A Zr-on-Al substitution in wurtzite aluminum nitride in P63mc (charge 0, spin 1/2, about Cs symmetry, nucleus: Al with 4 N at 1.85 to 1.90 Å, 3.25 Å from the atom with the most spin, mean of 2 alike) was studied in DD-PBE0 on HSE06 geometries (remark: the isotropic part lacks core polarization), where its isotropic ²⁷Al HFCC equals 5.35 MHz and its b(²⁷Al) = (A_∥ − A_iso)/2 equals 0.73 MHz.